Simulation summary

InGaZnO4 (amorphous), O atom (bonded to 2 In, 1 Ga and 1 Zn; 2.71 Å from the defect) at an O vacancy (charge 0; the missing O was bonded to 2 In and 1 Ga; nearest metals In at 1.9 Å, In at 1.9 Å, Ga at 3.0 Å, In at 3.1 Å and Ga at 3.5 Å) by r²SCAN (remark: not checked against measurements; a learned potential made the glass; with the core hole its sign may differ) -> initial-state oxygen 1s core-electron binding energy minus its mean value in the film without defects -0.32 eV, ΔE_B(O 1s, initial state) with respect to the same site in the defect-free cell -0.03 eV